[PBEsol] C solute at the (10-12)[1-210] symmetrical tilt grain boundary in hcp Ru, one solute atom per 0.69 nm² (remark: only its sign in r2SCAN was checked against measurements): ΔW_sep per solute atom (Rice-Wang), as-cleaved solute site, negative for embrittlement = -0.29 eV
[HSE06] wurtzite GaN (P63mc), fluorine–germanium defect pair (F(i)–Ge(Ga)), in its lowest form at each charge (remark: not checked against measurements): ΔE_f (q = 0) at a hydrostatic volume change ΔV/V_0 = -1.5% = 124 meV, ΔE_f (q = 0) at a hydrostatic volume change ΔV/V_0 = +1.5% = -118 meV, strain-induced shift in formation energy under -2% in-plane biaxial strain on (001), charge state q = 0 = 266 meV, strain-induced shift in formation energy under +2% in-plane biaxial strain on (001), charge state q = 0 = -243 meV, formation enthalpy change of the defect in charge state 0 with uniaxial loading along [100] to -1% strain, preferred orientation = 41 meV, formation enthalpy change of the defect in charge state 0 with uniaxial loading along [100] to +1% strain, preferred orientation = -43 meV
[r²SCAN+rVV10] bare W(110), reaction Hf(OiPr)4 → Hf(OiPr)3* + OiPr* (Hf(OiPr)4 = tetraisopropoxohafnium) at a full inhibitor layer of bis(dimethylamino)dimethylsilane (bound by SiMe2(NMe2)2 → SiC4H12N* + C2H6N*; 1.3 per nm²), less one molecule per cell,, 1.48 nm² cell: reacting Hf–O bond distance at the saddle point = 2.52 angstrom, reacting Hf–W bond distance at the saddle point = 2.72 angstrom, reacting O–W bond distance at the saddle point = 2.08 angstrom
[r²SCAN+rVV10] Si(111) surface with each topmost Si atom bonded to one H atom, etch step (*Si)GeI3 → *SiI + GeI2(g) (GeI2 leaving), 1.15 nm² cell (remark: its k-points omit Γ, so the gap may be too wide): vacuum-aligned lowest unoccupied level of the product slab, free of gaseous products = -3.79 eV
[rev-vdW-DF2] Al(C₅H₅)(N(CH3)2)2 adsorbed on the CoAl(110) slab with both Al and Co in its terminating layer (remark: the program warned about an electronic state): ΔZPE of adsorption = 0 eV, adsorbate net charge from Bader charge analysis = -0.68 e, adsorption-induced work function shift Δφ for a surface area of 1.6 nm² per adsorbate = -0.81 eV, highest harmonic wavenumber of the adsorbate = 3082 cm-1
[PBE0-D3(BJ)//ωB97X-D3(BJ)] dissociative electron attachment to gas-phase RuF2(OH) forming OH⁻ and RuF2 (remark: not checked against measurements): 0 K thermochemical threshold energy = 0.85 eV
[ωB97M-V//ωB97X-D3(BJ)] gas-phase dissociation TeHMe⁻ (in loosely held pieces) → TeMe⁻ + H (remark: not checked against measurements; the ion is at best metastable): 0 K dissociation energy = 0.92 eV
[CCSD(T)//ωB97X-D3(BJ)] the gas-phase dissociative electron attachment e⁻ + MgHCl → MgCl + H⁻ (remark: not checked against measurements): 0 K thermochemical threshold energy = 2.23 eV
[r2SCAN] glassy InGaZnO4, Zn atom (bonded to 5 O; 2.51 Å from the defect) at interstitial H (charge +1; as a hydroxyl; nearest metals Ga at 2.4 Å, Zn at 2.5 Å, Zn at 2.7 Å, Zn at 2.8 Å and Ga at 3.0 Å) (remark: not checked against measurements; a learned potential made the glass; without the cell's charged background, about 0.2 eV higher per unit of positive charge; with the core hole its sign may differ): initial-state Zn 1s core-level binding energy shift relative to the Zn average in the defect-free film = -0.01 eV, Zn 1s BE shift (initial state only, same atom, defective minus pristine) = 0.13 eV
[ωB97M-V//ωB97X-D3(BJ)] the gas-phase dissociative ionization e⁻ + ZnCl2(NCMe) → ZnCl2⁺ + MeCN + 2 e⁻, NCMe: acetonitrile (remark: not checked against measurements): 0 K thermochemical threshold energy = 12.35 eV
[r²SCAN-D4/SMD//B3LYP-D4] process H2O2 + Ge(GeH3)3(SiH2OH) → H2O + Ge(GeH3)3(OSiH2OH) in the aqueous phase, undissociated molecules at 1 mol/L in pure water, no explicit solvent (remark: checked against only a few measurements): free energy of reaction ΔG_r (T = 25 °C) = -431.0 kJ/mol
[r2SCAN] ZrSi2 (Cmcm), Al on Zr's site: relaxation volume in a 216-site supercell = -0.9 Å3, minimum interatomic distance between the defect atom and Si = 2.62 angstrom, distance of the Al defect atom from the centre of its site = 0.30 angstrom, Bader charge of the Al defect atom = 1.80 e
[r2SCAN] an extra Rh atom in amorphous Ru72B28, relaxed from the largest voids, mean over sites (remark: this method missed its lab check; a learned potential made the glass; other atoms move most in some hops; single hops understate the barrier to diffusion): min E_m (single hop) = 1.51 eV
[r²SCAN+rVV10] lone Ru adatom on stepped Cu(111) at the B step (triangular microfacet) (remark: the adatom is metastable, as it's lower once it enters or rearranges the surface): first-neighbour Cu distance at the step foot = 2.46 angstrom, q_Bader at the step foot = 0.02 e, magnitude of the Hirshfeld-partitioned spin moment at the step foot = 2.32 μB
[PBE0-D3(BJ)//ωB97X-D3(BJ)] gaseous Si(NMe2)(OEt), name: (dimethylamido)(ethoxo)silicon (remark: not checked against measurements): vertical ionisation energy (VIE) = 8.36 eV, adiabatic ionization energy = 7.80 eV
[PBEsol on r²SCAN geometries] cubic RuTi (Pm-3m), antiphase domain boundary on (110), with a shift of 1/2[1-11] (remark: the same calculation in r2SCAN missed its lab check): fault energy per unit area = 1296 mJ/m²